r2SCAN meta-GGA run on orthorhombic CKNS finished: formation enthalpy = -0.53 eV/atom; vs measured: formation enthalpy -200.2 kJ/mol, or -0.5187 eV/atom (298 K)